formula & system & theory & remark & result \\
\hline
interstitial H near the interface of pseudomorphic Si0.5Ge0.5 on Si(001) & 1.4 Å into the Si0.5Ge0.5 from interface 1, bonded to 1 Ge + 1 Si at charge +1, bonded to 1 Si at charge -1 & HISS & one site in one model; its depth differs with its charge; the same calculation in HSE06 missed its lab check & (+1/-1) charge transition level above the VBM of Si₀.₅Ge₀.₅ 0.43 eV \\
Si₂Ge-back-bonded Ge dangling bond near the interface of SiO₂ with strain-free Si₀.₅Ge₀.₅(001) & 0.5 Å from interface 2 on the Si₀.₅Ge₀.₅ side & HSE06 & one site in one model; this method failed its lab check on Si and SiC & (0/-1) charge transition level above the VBM of Si₀.₅Ge₀.₅ 0.14 eV; distance below the Si₀.₅Ge₀.₅ CBM of the Fermi level at which charge states 0 and -1 have equal formation energy 0.79 eV; Et − Ev (0/-1), a-SiO₂ 4.40 eV; EC − Et (0/-1, a-SiO₂) 3.07 eV \\
Si dangling-bond defect backed by Ge, O and Si, one each, near the interface of HfO₂/SiO₂ on Si₀.₅Ge₀.₅(001) strained to Si & 0.6 Å beneath interface 1 in Si₀.₅Ge₀.₅, upper (001) Si₀.₅Ge₀.₅–SiO₂ interface & TASK & one site in one model; one charge is only metastable; the same calculation in HSE06 failed its lab check on Si and SiC & (+1/0) charge transition level above the VBM of Si₀.₅Ge₀.₅ -0.22 eV; (0/-1) charge transition level above the VBM of Si₀.₅Ge₀.₅ 0.80 eV \\